formula, case, functional, remark, reaction energy (electronic) [eV], "ΔG_rxn (200 °C, each gas at 1 bar) [eV]", "ΔG_rxn (300 °C, each gas at 1 bar) [eV]", "ΔG_rxn (400 °C, each gas at 1 bar) [eV]"
reaction Ru(EtCp)2(g) + 4 chd(g) → Ru(s) + 19/3 C6H6(g) + 6 H2(g), "chd: 1,3-cyclohexadiene", RPBE//rev-vdW-DF2, "this method missed its lab check, putting depositions too far uphill", -0.71, -6.19, -7.07, -7.97